Computed values

Q: What does r²SCAN give for CaIr2O5 [P4/mmm, tetragonal]?
A: The E_f is -1.23 eV atom⁻¹.

Task: estimate the GGA-PBEsol result for cubic tetranickel nitride.
Answer: E_f 0.04 eV atom⁻¹

Q: What does r2SCAN+rVV10 give for ScSiBi4 [P-1, triclinic]?
A: The E_f is -0.20 eV atom⁻¹.

Task: estimate the r2SCAN+rVV10 result for MgRh3Sb4 [P6_3/mmc, hexagonal] (spin-paired calculation).
Answer: E_f -0.42 eV atom⁻¹